Formula	Space group	Method	Average volume per atom [A^3/atom]
WTiSi3C5	P3m1	PBEsol	11.3
In6AlSb3As4	R3m	PBEsol	24.1